First-principles data

crystal & symmetry & theory & optical absorption per unit volume of a small spherical particle in water between 400 and 700 nm [μm²/μm³] & optical absorption per unit volume of a small spherical particle in water between 700 and 1350 nm [μm²/μm³] \\
\hline
Ni9Mn2Nb & P4/mmm, #123 & r2SCAN & 9.7 & 3.6 \\
Ni3Mg2As & P63/mmc, #194 & r2SCAN & 16 & 5.7 \\
Hf2Zr2O & P4/mmm & r2SCAN & 13 & 4.9 \\
ordered Hf1.5Zr0.5Ru & P4/mmm, #123 & r2SCAN & 13 & 4.3 \\
Rh4Cu3LaO12 & Im-3, #204 & r2SCAN+U & 12 & 3.0 \\
Zn2Au4YCa & P4/mmm, #123 & r2SCAN & 36 & 2.0 \\
Zn2Ag3Sr & Cmcm, #63 & r2SCAN & 23 & 3.6 \\
Zn4PdRh3 & I4/mmm, #139 & r2SCAN & 19 & 7.2 \\
Ca8PtIn2 & C2/m & r2SCAN & 32 & 6.4 \\
Sc2MgFe & P4/mmm & r2SCAN & 20 & 6.8 \\
Zn3CuCa3 & C2/m, #12 & r2SCAN & 34 & 4.1 \\
Ga3AuCa2 & Fmmm, #69 & r2SCAN & 28 & 4.5 \\
Ru2MnScC & P4/mmm, #123 & r2SCAN & 9.9 & 5.2 \\
Ca2NiPdN & P4/mmm & r2SCAN & 24 & 3.8 \\
ordered YMg0.5Zn1.5Pt2 & P-4m2, #115 & r2SCAN & 24 & 5.4 \\
Fe2TaTi3 & P4/mmm, #123 & r2SCAN & 10 & 4.3 \\
Al4Zn2Y3 & C2/m, #12 & r2SCAN & 15 & 6.8 \\
SnPd15Mg4 & P4/mmm, #123 & r2SCAN & 16 & 5.3 \\
Cu10HfLa & Pmmm, #47 & r2SCAN & 23 & 4.2 \\
Ag6Zn6Sn & Immm & r2SCAN & 9.4 & 2.6 \\
In3RhMg4 & P4/mmm, #123 & r2SCAN & 11 & 2.2 \\
ScMg6S8 & Fm-3m, #225 & r2SCAN & 0.68 & 12 \\
Y3LaB24 & Pmmm, #47 & r2SCAN & 10 & 26 \\
InAu4Sc2Ca & R-3m, #166 & r2SCAN & 20 & 5.1 \\